First-principles data

Task: estimate the SevenNet-l3i5 (machine-learned potential) result for Mg2Hf2Pt4SbAs3 (C2) (-2.4% biaxial strain in the (001) plane).
Answer: V/N 19.8 Å³/atom